Computed values

1. a-Al2O3 with an OH site density of 7.2 sites/nm², reaction Mo(C6H6)2 → Mo(C6H6)* + C6H6 at a full inhibitor layer of acetylacetone (enol) (bound by Hacac + OH* → C5H7O2* + H2O; 3.6 per nm²), less one molecule per cell,, 1.11 nm² supercell, gas pressure 10 Pa: transition-state theory on r²SCAN+rVV10 (remark: not checked against measurements; a lower path may exist; from a constrained structure, not a true saddle; one patch of a glass that a learned potential made; the constraint may raise the top; the slab has a lower form; the true top may be higher; with estimated vibrations) log10 of the prefactor of the reaction from the adsorbed state in s⁻¹ (250 °C) 13.5, log10 of the rate constant of the reaction from the adsorbed state in s⁻¹ (250 °C) -8.8
2. pristine Ru(0001), reaction [C5H6O2]H* + Ru(EtCp)2 → [C5H6O2]Ru(EtCp)* + EtCpH (Ru(EtCp)2 = bis(ethylcyclopentadienyl)ruthenium) at a full inhibitor layer of acetylacetone (enol) (bound by Hacac → C5H7O2* + ½ H2; 2.5 per nm²), 1.57 nm² supercell, gas pressure 10 Pa: transition-state theory on r²SCAN+rVV10 (remark: not checked against measurements; with estimated vibrations) log10 of the prefactor of the reaction from the adsorbed state in s⁻¹ (250 °C) 12.8, log10 of the rate constant of the reaction from the adsorbed state in s⁻¹ (250 °C) -12.1
3. pristine Co(0001), reaction [C5H14NSi]* + CoCp2 → C5H5* + [C5H14NSi]Co(C5H5)* (CoCp2 = bis(cyclopentadienyl)cobalt) at a full inhibitor layer of (dimethylamino)trimethylsilane (bound by SiMe3(NMe2) → SiC5H14N* + ½ H2; 2.0 per nm²), 1.47 nm² supercell, gas pressure 10 Pa: transition-state theory on r²SCAN+rVV10 (remark: not checked against measurements; from a constrained structure, not a true saddle; with estimated vibrations) log10 of the prefactor of the reaction from the adsorbed state in s⁻¹ (250 °C) 11.2, log10 of the rate constant of the reaction from the adsorbed state in s⁻¹ (250 °C) -12.5
4. bare TiN(100), reaction Ru(chd)(CO)3 → Ru(chd)(CO)2* + CO* (Ru(chd)(CO)3 = tricarbonyl(1,3-cyclohexadiene)ruthenium) at a full inhibitor layer of butylphosphonic acid (bound by BuPO3H2 → PC4H10O3* + ½ H2; 5.6 per nm²), less one molecule per cell,, 1.78 nm² cell, gas at 10 Pa: transition-state theory on r²SCAN+rVV10 (remark: not checked against measurements; from a constrained structure, not a true saddle; with estimated vibrations) log10 of the prefactor of the reaction from the adsorbed state in s⁻¹ (250 °C) 11.3, log10 of the rate constant of the reaction from the adsorbed state in s⁻¹ (250 °C) -28.6
5. amorphous SiO2 with 4.1 OH per nm², reaction O-H* + Ru(cymene)(chd) → O-Ru(chd)(cymene·H)* (Ru(cymene)(chd) = (1,3-cyclohexadiene)(p-cymene)ruthenium) at a full inhibitor layer of (dimethylamino)trimethylsilane (bound by SiMe3(NMe2) + H* → SiC3H9* + C2H7N; 2.8 per nm²), 1.45 nm² cell, gas at 10 Pa: transition-state theory on r²SCAN+rVV10 (remark: not checked against measurements; from a constrained structure, not a true saddle; includes a rearrangement of the surface; one patch of a glass that a learned potential made; the slab has a lower form; with estimated vibrations) log10 of the prefactor of the reaction from the adsorbed state in s⁻¹ (250 °C) 12.2, log10 of the rate constant of the reaction from the adsorbed state in s⁻¹ (250 °C) -30.0
6. pristine Mo(110), reaction GaMe3 → GaMe2* + Me* (GaMe3 = trimethylgallium) at a full inhibitor layer of aniline (bound by aniline → C6H6N* + ½ H2; 2.6 per nm²), 1.54 nm² supercell, gas pressure 10 Pa: transition-state theory on r²SCAN+rVV10 (remark: not checked against measurements; an unconfirmed saddle; the inhibitors move aside, over an unknown barrier; with estimated vibrations) log10 of the prefactor of the reaction from the adsorbed state in s⁻¹ (250 °C) 10.9, log10 of the rate constant of the reaction from the adsorbed state in s⁻¹ (250 °C) -9.3
7. amorphous MoO3 slab with a surface OH density of 4.1 per nm², modeling the native oxide on molybdenum, reaction OH* + BuSH → SBu* + H2O (BuSH = butanethiol), 1.46 nm² supercell, gas pressure 10 Pa: transition-state theory on r²SCAN+rVV10 (remark: this method missed its lab check on sticking probabilities; one patch of a glass that a learned potential made; with estimated vibrations) log10 of the prefactor of the reaction from the adsorbed state in s⁻¹ (250 °C) 12.4, log10 of the rate constant of the reaction from the adsorbed state in s⁻¹ (250 °C) 3.4
8. pristine Cu(111), reaction [C4H9O3P]H* + Ru(EtCp)2 → [C4H9O3P]Ru(EtCp)* + EtCpH (Ru(EtCp)2 = bis(ethylcyclopentadienyl)ruthenium) at a full inhibitor layer of butylphosphonic acid (bound by BuPO3H2 → PC4H10O3* + ½ H2; 5.4 per nm²), 1.48 nm² supercell, gas pressure 10 Pa: transition-state theory on r²SCAN+rVV10 (remark: not checked against measurements; from a constrained structure, not a true saddle; with estimated vibrations) log10 of the prefactor of the reaction from the adsorbed state in s⁻¹ (250 °C) 13.9, log10 of the rate constant of the reaction from the adsorbed state in s⁻¹ (250 °C) -51.9
9. pristine W(110), reaction SiH2(NEt2)2 → SiH(NEt2)2* + H* (SiH2(NEt2)2 = bis(diethylamino)silane) at a full inhibitor layer of (dimethylamino)trimethylsilane (bound by SiMe3(NMe2) → SiC5H14N* + ½ H2; 2.0 per nm²), 1.48 nm² supercell, gas pressure 10 Pa: transition-state theory on r²SCAN+rVV10 (remark: not checked against measurements; from a constrained structure, not a true saddle; the inhibitors move aside, over an unknown barrier; the top may be a constrained point on the way into the layer; with estimated vibrations) log10 of the prefactor of the reaction from the adsorbed state in s⁻¹ (250 °C) 12.1, log10 of the rate constant of the reaction from the adsorbed state in s⁻¹ (250 °C) 6.0
10. Si(100)-(2×1), with one Cl on each dimer atom, reaction B2H6 → B2H5* + H* (opening one of the surface's Si-Si bonds), 1.18 nm² cell, gas at 10 Pa: transition-state theory on r²SCAN+rVV10 (remark: this method missed its lab check on sticking probabilities; with estimated vibrations) log10 of the prefactor of the reaction from the adsorbed state in s⁻¹ (250 °C) 11.2, log10 of the rate constant of the reaction from the adsorbed state in s⁻¹ (250 °C) -12.4
11. a-Si3N4 surface bearing 4.3 NH2 groups and 4.3 NH groups per nm², reaction Mo(CO)6 → Mo(CO)5* + CO at a full inhibitor layer of 1,2,4-triazole (bound by triazole + NH2* → C2H2N3* + NH3; 3.4 per nm²), 1.16 nm² supercell, gas pressure 10 Pa: transition-state theory on r²SCAN+rVV10 (remark: not checked against measurements; its edge-sharing tetrahedra may be unusually reactive; one patch of a glass that a learned potential made; the slab has a lower form; with estimated vibrations) log10 of the prefactor of the reaction from the adsorbed state in s⁻¹ (250 °C) 12.2, log10 of the rate constant of the reaction from the adsorbed state in s⁻¹ (250 °C) -4.3
12. a-TiO2 with an OH site density of 4.1 sites/nm², reaction O-[C4H12NSi]* + TiCl4 → O-TiCl3* + [C4H12NSi]Cl* at a full inhibitor layer of bis(dimethylamino)dimethylsilane (bound by SiMe2(NMe2)2 + H* → SiC4H12N* + C2H7N; 2.0 per nm²), 1.46 nm² supercell, gas pressure 10 Pa: transition-state theory on r²SCAN+rVV10 (remark: not checked against measurements; one patch of a glass that a learned potential made; with estimated vibrations) log10 of the prefactor of the reaction from the adsorbed state in s⁻¹ (250 °C) 11.7, log10 of the rate constant of the reaction from the adsorbed state in s⁻¹ (250 °C) 3.7
13. a-HfO2 with an OH site density of 6.7 sites/nm², reaction O-H* + MoOF4 → O-MoF4(OH)*, 1.19 nm² supercell, gas pressure 10 Pa: transition-state theory on r²SCAN+rVV10 (remark: this method missed its lab check on sticking probabilities; a higher saddle may lie on the way; includes a rearrangement of the surface; one patch of a glass that a learned potential made; other bonds change too; the adsorbed molecule has a nearly broken bond; the saddle may be that of another motion; with estimated vibrations) log10 of the prefactor of the reaction from the adsorbed state in s⁻¹ (250 °C) 13.8, log10 of the rate constant of the reaction from the adsorbed state in s⁻¹ (250 °C) 0.2
14. model native oxide of W: a-WO3, 4.1 OH nm⁻², reaction MoCl5 → MoCl4* + Cl* at a full inhibitor layer of butylphosphonic acid (bound by BuPO3H2 + OH* → PC4H10O3* + H2O; 1.4 per nm²), 1.46 nm² supercell, gas pressure 10 Pa: transition-state theory on r²SCAN+rVV10 (remark: not checked against measurements; from a constrained structure, not a true saddle; one patch of a glass that a learned potential made; with estimated vibrations) log10 of the prefactor of the reaction from the adsorbed state in s⁻¹ (400 °C) 13.2, log10 of the rate constant of the reaction from the adsorbed state in s⁻¹ (400 °C) 10.9
15. Cu2O(100) surface bearing 5.6 bridging OH groups per nm², representing the native oxide of copper, reaction Hacac → acac* + H* (by O-H scission; Hacac = acetylacetone (enol)), 1.43 nm² supercell, gas pressure 10 Pa: transition-state theory on r²SCAN+rVV10 (remark: this method missed its lab check on sticking probabilities; with estimated vibrations) log10 of the prefactor of the reaction from the adsorbed state in s⁻¹ (250 °C) 13.1, log10 of the rate constant of the reaction from the adsorbed state in s⁻¹ (250 °C) 6.7